Pt2CuB in P-3m1, no. 164 by r2SCAN => formation energy -0.12 eV atom⁻¹
K$_{2}$CuF$_{2}$Br$_{2}$ in C2/m by PBEsol => formation energy -1.75 eV atom⁻¹
InGaSeTe in P3m1 by MACE-MPA-0+D3(BJ) (machine-learned potential) => formation energy -0.40 eV atom⁻¹
Cs4CdHgBr2 in Amm2 by PET-MAD-S 1.6 (machine-learned potential) => formation energy -1.12 eV atom⁻¹
AgSnSb in P3m1 by RPA@r2SCAN (remark: doubtful: it includes the strain energy of another functional's geometry) => formation energy 0.15 eV atom⁻¹
TiCrNiAl in F-43m by RPA@PBEsol (remark: doubtful: it includes the strain energy of another functional's geometry) => formation energy -0.20 eV atom⁻¹
Cd5Se4Te in R3m by LDA (remark: doubtful: it includes the strain energy of another functional's geometry) => formation energy -0.47 eV atom⁻¹
LaY$_{2}$In in P4/mmm by r2SCAN => formation energy -0.32 eV atom⁻¹
MgCdZn$_{5}$Se$_{7}$ in R3m by MACE-MPA-0 (machine-learned potential) => formation energy -0.77 eV atom⁻¹
Cs2YAgBr6 in Fm-3m by TPSS (remark: doubtful: it includes the strain energy of another functional's geometry) => formation energy -1.68 eV atom⁻¹
Mg2RuZn in Imm2 by r2SCAN => formation energy -0.07 eV atom⁻¹
SrNbNO$_{2}$ in P4mm by PBEsol => formation energy -2.37 eV atom⁻¹
MgYAu$_{2}$ in Fm-3m by r2SCAN => formation energy -0.83 eV atom⁻¹
GaIn$_{4}$AsN$_{4}$ in Cm by r2SCAN+SOC (remark: doubtful: it includes the strain energy of another functional's geometry) => formation energy -0.10 eV atom⁻¹
Mo2CuB2 in Immm, no. 71 by PBEsol => formation energy -0.33 eV atom⁻¹
YRh$_{2}$Sn in I4/mmm by HSE06 => formation energy -1.02 eV atom⁻¹
ZnZr$_{3}$ in P-6m2 by r2SCAN => formation energy 0.03 eV atom⁻¹
HfTiZn in P4/nmm by MACE-MPA-0 (machine-learned potential) => formation energy -0.15 eV atom⁻¹
Ir2InGa in P4/mmm by RPA@r2SCAN => formation energy -0.32 eV atom⁻¹
Gd$_{2}$MnNi$_{2}$ in Immm by MACE-MPA-0 (machine-learned potential) (remark: doubtful: it relaxed to a cell whose proportions differ from the given one's by over 8%) => formation energy -0.26 eV atom⁻¹
ScAl3O6 in P-6m2 by SevenNet-l3i5 (machine-learned potential) => formation energy -2.86 eV atom⁻¹
Lu$_{3}$CuO$_{6}$ in P-1 by LDA (remark: doubtful: it includes the strain energy of another functional's geometry) => formation energy -3.15 eV atom⁻¹
Pt$_{3}$IrSi$_{2}$ in P-4m2 by LDA (remark: doubtful: it includes the strain energy of another functional's geometry) => formation energy -0.72 eV atom⁻¹
BeZn3S4 in P-43m by HSE06 (remark: doubtful: it includes the strain energy of another functional's geometry) => formation energy -0.98 eV atom⁻¹
In2ZrBr6 in P-3m1 by r2SCAN+rVV10 => formation energy -1.44 eV atom⁻¹
V4NbB4 in I4/m by PET-OMat-S (machine-learned potential) => formation energy -0.36 eV atom⁻¹
Sn$_{4}$PbGeSi$_{2}$ in Cm by optB86b-vdW (remark: doubtful: it includes the strain energy of another functional's geometry) => formation energy 0.19 eV atom⁻¹
MgAl$_{2}$Se$_{4}$ in I-42m by PET-OMAD-S (machine-learned potential) => formation energy -0.93 eV atom⁻¹
CaTlSbBr$_{6}$ in P312 by PET-OMAD-S (machine-learned potential) => formation energy -1.26 eV atom⁻¹
nickel monoaluminide (NiAl) in Pmmn by PBEsol => formation energy -0.62 eV atom⁻¹; vs lab value: NiAl (β′, Pm-3m): formation enthalpy -118 kJ/mol (298 K)
Au$_{2}$InGaTe$_{4}$ in I-42m by PET-OMat-S (machine-learned potential) => formation energy -0.24 eV atom⁻¹
LaMn2Si2 in I4/mmm by PET-OMat-S (machine-learned potential) => formation energy -0.57 eV atom⁻¹